Calculated properties

BiCd2O6P (space group Cc)
functional: r²SCAN
net magnetic moment: 0.00 μB per atom

KBa2AlTe4 (space group I-42m)
functional: r2SCAN+rVV10
net magnetic moment: 0.00 μB per atom

SrCeCu2O4 (space group C2/c)
functional: r²SCAN
net magnetic moment: 0.00 μB per atom

β-MnO2
functional: r²SCAN
net magnetic moment: 0.00 μB per atom

ErOsSi (space group P4/nmm)
functional: r²SCAN
remark: 4f moments left out
net magnetic moment: 0.00 μB per atom

intermetallic SrCu (space group P6_3/mmc)
functional: r2SCAN+rVV10
net magnetic moment: 0.00 μB per atom

intermetallic MgPdBi (space group F-43m)
functional: r2SCAN+rVV10
net magnetic moment: 0.00 μB per atom

GaAl3As4O16 (space group I-4)
functional: r²SCAN
net magnetic moment: 0.00 μB per atom

magnesium aluminum phosphide (Mg3AlP3) (space group P2_1/c)
functional: r²SCAN
net magnetic moment: 0.00 μB per atom

sodium lanthanum telluride (NaLaTe2) (space group I4_1/amd)
functional: r2SCAN+rVV10
net magnetic moment: 0.00 μB per atom

NH4Ge3O4(BO4) (space group P-1)
functional: r²SCAN
net magnetic moment: 0.00 μB per atom

intermetallic Mg2Zn11 (space group Pm-3)
functional: GGA-PBEsol
net magnetic moment: 0.00 μB per atom